DFT results

Crystal, Space group, System, Theory, Remark, Result
one Sc atom on free-standing pristine graphene, -, -, HSE06+rVV10 on r2SCAN+rVV10 geometries, the same calculation in r2SCAN+rVV10 missed its lab check, "adsorption energy at the most stable site, relative to the isolated atom (positive = bound) 1.20 eV; transition-state energy for penetration relative to the free atom 6.56 eV"
bixbyite In2O3, Ia-3, "F on O's site next to N on O's site, charge +1, spin 1/2, about C1 symmetry, nucleus: In with 5 O at 2.13 to 2.26 Å and 1 N at 2.20 Å, 2.2 Å from the atom with the most spin", DD-PBE0 on HSE06 geometries, the isotropic part lacks core polarization, A_iso(¹¹⁵In) -149 MHz; anisotropic ¹¹⁵In hyperfine interaction constant b (A∥ = a + 2b) -3.36 MHz
the reaction CHCHCHCHCH* → CHCHCHCCH* + H* on Si-terminated NbSi2(10-12), -, -, rev-vdW-DF2, this method missed its lab check, energy barrier for the surface reaction from the adsorbed initial state 0.75 eV
acetic acid adsorbed on bare hexagonal La2O3(0001), -, "coverage 0.83 per nm², reacted: split into C2H3O2 (on La) and H (on O), 1 O-H bond opened", r2SCAN+rVV10, other products may be lower, "reaction energy for chemisorption from the gas, with reaction at the surface (negative = exothermic) -1.89 eV"
Si(100)-(2×1):H with one H per dimer atom, -, "ethanol adsorbed, 1.18 nm² supercell, gas pressure 10 Pa", transition-state theory on rev-vdW-DF2//r2SCAN+rVV10, not checked against measurements, "log10 of the fractional coverage of physisorbed or chemisorbed intact molecules in equilibrium with the gas at 250 °C, not counting reactions -9.0"
isolated neutral Ru–Bi diatomic system, -, "ΔE = E_pair − ΣE_atom, lowest electronic state identified", scalar-relativistic CCSD(T), "not checked against measurements; lacks spin-orbit coupling, which matters here", interaction energy at a separation of 1.2 Å 134.5 eV; interaction energy at a separation of 1.4 Å 57.77 eV; interaction energy at a separation of 1.8 Å 7.744 eV; interaction energy at a separation of 2 Å 1.324 eV; interaction energy at a separation of 2.2 Å -1.127 eV; interaction energy at a separation of 2.4 Å -1.786 eV
a-InGaZnO (In:Ga:Zn = 1:3:6), -, "O atom (of a hydroxyl; neighbours Zn at 1.98 Å (which has 5 O), Ga at 2.02 Å (5 O); H at 0.964 Å; 0.96 Å from the defect) at interstitial H (charge -1; as a hydroxyl; nearest metals Zn at 2.5 Å, Ga at 2.5 Å, In at 2.6 Å, Zn at 2.6 Å and Zn at 2.9 Å)", HSE06 on r2SCAN geometries, "such values missed their lab check; a learned potential made the glass; metals trap two of the electrons, and in HSE06 such forms are almost never as stable as charge +1; includes a lasting rearrangement of the glass; the sign means little, as η is near 1", C_Q (e²qQ/h) of ¹⁷O 6.96 MHz; EFG asymmetry parameter η 0.99
SiH₂Cl* → SiHCl* + H* on the Si-terminated Mo₃Si(110) surface, -, -, r2SCAN+rVV10//rev-vdW-DF2, the same calculation in rev-vdW-DF2 missed its lab check, energy barrier for the surface reaction from the adsorbed initial state 0.02 eV
removal of one neutral iodine atom from gaseous HfOI₂⁻ to leave HfOI⁻, -, -, ωB97M-V//ωB97X-D3(BJ), not checked against measurements, ΔE_diss(0 K) 3.77 eV
SiH₂N(C(CH₃)(NCH₃))(CH₃)(a) fragmentation to SiHN(C(CH₃)(NCH₃))(CH₃)(a) + H(a) on (111)-oriented NiSi₂ with a terminating layer of Si, -, -, harmonic transition-state theory on rev-vdW-DF2, this method missed its lab check on barriers, "log10 of the forward rate constant in s⁻¹ at 200 °C 7.4; log10 of the forward rate constant in s⁻¹ at 300 °C 8.3; log10 of the forward rate constant in s⁻¹ at 400 °C 9.0; log10 of the reverse rate constant in s⁻¹ at 300 °C, per site at unit coverages 8.2"
Hf(NMe2)4 adsorbed on bare NiAl(110), -, "not dissociated, surface concentration 1.08E14 cm-2", r2SCAN+rVV10, this method missed its lab check, adsorption energy (negative if bound) -2.44 eV
N(CH₃)₃-covered Al-terminated RuAl(100), -, lateral cell area: 1.07 nm², r2SCAN+rVV10//rev-vdW-DF2, not checked against measurements, "adsorption energy per adsorbate averaged over the adlayer, 0.9 per square nanometre, negative if bound -1.07 eV; adsorption energy per adsorbate averaged over the adlayer, 1.9 per square nanometre, negative if bound -1.01 eV; adsorption energy per adsorbate averaged over the adlayer, 2.8 per square nanometre, negative if bound -0.96 eV"
amorphous In-Ga-Zn oxide (In:Ga:Zn = 10:1:1), -, "O atom (bonded to 2 In and 1 Ga at 1.83 to 2.13 Å) (the lower in coupling of 2 such), defect-free, quenched sample 1", r2SCAN with semicore states, "such values missed their lab check; a learned potential made the glass; the sign means little, as η is near 1", C_Q (e²qQ/h) of ¹⁷O -4.03 MHz
the reaction SiCl2OCH(CH2N(CH3)2)(CH3)* → dmap* + SiCl2* on Ni/Si-terminated NiSi(010) (axes b < a < c), -, dmap: 1-dimethylamino-2-propoxide, harmonic transition-state theory on rev-vdW-DF2, this method missed its lab check on barriers, "log10 of the reverse rate constant in s⁻¹ at 300 °C, per site at unit coverages 5.6"
isolated neutral S–Se diatomic system, -, "ΔE = E_pair − ΣE_atom, lowest electronic state identified", scalar-relativistic ωB97M-V, not checked against measurements, interaction energy at a separation of 1.1 Å 62.35 eV; interaction energy at a separation of 1.2 Å 38.95 eV; interaction energy at a separation of 1.3 Å 23.02 eV; interaction energy at a separation of 1.4 Å 12.43 eV; interaction energy at a separation of 1.5 Å 5.565 eV; interaction energy at a separation of 1.6 Å 1.228 eV
zircon-type ZrSiO₄, -, sodium interstitial defect (Naᵢ), r2SCAN with HSE06 band edges, a lower state may be missing; such peaks were too low in GaN, luminescence peak if a centre of charge 0 captures a hole radiatively 5.05 eV
antipolar orthorhombic (Pbca) ZrO2 with Cd on 3.12% of the cation sites and compensating vacancies on 1.56% of the O sites, -, "stress-free, one quasi-random Zr31CdO63 cell", HSE06 on r2SCAN+rVV10 geometries, not checked against measurements, calculated energy gap (counting any defect levels) 4.77 eV
zinc(II) oxide, -, "silicon-vacancy pair (Si_Zn–V_Zn), charge +1, spin 1/2, about C1 symmetry, nucleus: Zn with 4 O at 1.93 to 2.01 Å, 2.01 Å from the atom with the most spin", r2SCAN on HSE06 geometries, -, C_Q(⁶⁷Zn) 11.4 MHz; site spin magnetisation (Voronoi-cell integration) 0.015 electrons
near-interface O vacancy in SiO₂/4H-SiC(112̄0), -, "site in the amorphous SiO₂ film, 0.6 Å off interface 1, CN = 2 (Si)", HSE06, one site in one model; this method missed its lab check; includes rebonding, "fixed-geometry +2 → +1 level above the valence-band edge of 4H-SiC 1.87 eV; energy gained by relaxing the defect in charge state +1 from the geometry of charge state +2 1.87 eV; offset ΔQ of the potential energy minima in the configuration coordinate diagram, +2/+1 5.3 amu^½ Å"
amorphous In-Zn oxide (In:Zn = 1:3), -, "H atom (neighbours Zn at 1.74 Å (which has 5 O), Zn at 1.84 Å (4 O); nearest O at 2.30 and 2.35 Å) with the most spin in its sphere at interstitial H (charge 0; as H on metal; nearest metals Zn at 1.7 Å, Zn at 1.8 Å, Zn at 2.8 Å, Zn at 2.9 Å and In at 2.9 Å)", r2SCAN, a learned potential made the glass; the structure isn't a minimum in HSE06; this form is never the stable one in HSE06, s contribution to the local spin moment in the PAW sphere 0.196 electrons
bare rutile SnO2(110), -, "reaction Sn* + ZrCl4(g) → [1 Zr in Sn's place]* + SnCl4(g) at a top Sn atom (originally bonded to 5 O), 1.29 nm² cell", ωB97M-V//r2SCAN+rVV10, not checked against measurements; sensitive to the slab's thickness, ΔE of the conversion reaction -1.17 eV
pristine TiN(100), -, "reaction MoCl5 → MoCl4* + Cl* at a full inhibitor layer of 1,2,4-triazole (bound by triazole → C2H2N3* + ½ H2; 5.6 per nm²), 1.78 nm² supercell, gas pressure 10 Pa", transition-state theory on r2SCAN+rVV10, not checked against measurements; its electronic state is in doubt; with estimated vibrations, "Arrhenius parameter E_a for the rate constant from the adsorbed state at 400 °C 1.72 eV; base-10 logarithm of the Arrhenius A factor for reaction from the adsorbed precursor state in s⁻¹ at 400 °C 13.2; log10[k(400 °C)/s⁻¹] for the adsorbed precursor state reacting 0.3; log10 of the back-reaction rate constant in s⁻¹ at 400 °C -0.4; log10 of the one-way (forward) rate per site in s⁻¹ at 400 °C, with no reverse reaction -5.7"
polar orthorhombic (Pca21) HfO2 with Sr on 3.12% of the cation sites and compensating vacancies on 1.56% of the O sites, -, "clamped to the polar phase's (001) plane at +3% biaxial strain, in its own lowest orientation, one quasi-random Hf31SrO63 cell", r2SCAN+rVV10, not checked against measurements, "pseudocubic lattice parameter, shortest axis 4.941 Å; pseudocubic lattice parameter b_pc, with a_pc ≤ b_pc ≤ c_pc 5.173 Å; longest pseudocubic lattice parameter 5.401 Å"
isolated neutral Sr–Ta diatomic system, -, "ΔE = E_pair − ΣE_atom, lowest electronic state identified", scalar-relativistic ωB97M-V, "not checked against measurements; lacks spin-orbit coupling, which matters here", interaction energy at a separation of 1.1 Å 146.1 eV; interaction energy at a separation of 1.2 Å 95.81 eV; interaction energy at a separation of 1.3 Å 63.41 eV; interaction energy at a separation of 1.4 Å 42.28 eV; interaction energy at a separation of 1.5 Å 28.13 eV; interaction energy at a separation of 1.6 Å 18.75 eV
Ru in place of one Ti atom 4.5 Å below the Ti(0001) surface, -, -, r2SCAN+rVV10 on rescaled rev-vdW-DF2 geometries, "the same calculation in rev-vdW-DF2 missed its lab check on pure metals; magnetic, but relaxed without spin", substitution energy of Ru for Ti relative to bulk Ru and bulk Ti -0.50 eV
gaseous Ta(NtBu)(NH2)3, -, name: triamido(tert-butylimido)tantalum, ωB97M-V without VV10//ωB97X-D3(BJ), -, total dipole moment 1.46 D
indium gallium zinc oxide, No. 10, "tungsten-vacancy pair (W_In–V_Ga), Ga and Zn ordered in rows, charge +2, spin 1, on the In site with 6 O at a mean 2.19 Å, about C1 symmetry, nucleus: In with 6 O at 2.11 to 2.29 Å, 4.99 Å from the atom with the most spin", r2SCAN on HSE06 geometries, the isotropic part lacks core polarization, A_iso(¹¹⁵In) -6.61 MHz; anisotropic ¹¹⁵In hyperfine interaction constant b (A∥ = a + 2b) 0.10 MHz
twofold-coordinated N with a dangling bond (bonded to two Si) near Si₃N₄/GaN interfaces on polar GaN faces, -, 3.4 Å from the N-face GaN (0001̄) interface (interface 2) into the amorphous Si₃N₄, HSE06, one site in one model; the defect moves or rebonds away from this site, "total spin moment in charge state +1 0.00 Bohr magnetons; N–N bond length, the shortest bond of the N atom, in charge state +1 1.527 Å; q_IAO(N), charge state +1 -0.70 e"
gas-phase dissociative ionization e⁻ + MoO2(acac) → MoO(acac)⁺ + O + 2 e⁻, -, acac: acetylacetonato, PBE0-D3(BJ)//ωB97X-D3(BJ), not checked against measurements, thermochemical onset at 0 K 12.79 eV
clean Rh(111) surface, -, "O atom (bonded to C, and to Rh of the surface; one of 3 alike) of intact adsorbed dicobalt hexacarbonyl tert-butylacetylene, surface concentration Γ = 1.01 nm⁻²", r2SCAN ΔSCF on r2SCAN+rVV10 geometries, "its lab check passed, but had no case like this; at best metastable, as a reacted form is lower", O 1s core-electron binding energy (CEBE) from E_F on a scale anchored to one measured line 530.78 eV
indium(III) arsenide, -, tantalum interstitial defect (Taᵢ), HSE06, this charge state isn't settled, d_NN(Ta–As) at q = +4 2.51 Å
isolated neutral F–Al diatomic system, -, "different orbitals for different spins, lowest state found", scalar-relativistic r2SCAN, -, ⟨S²⟩ at 0.1 Å 2.40; ⟨S²⟩ at 0.125 Å 2.00; ⟨S²⟩ at 0.15 Å 2.01; ⟨S²⟩ at 0.2 Å 2.01; ⟨S²⟩ at 0.25 Å 2.02; ⟨S²⟩ at 0.3 Å 2.02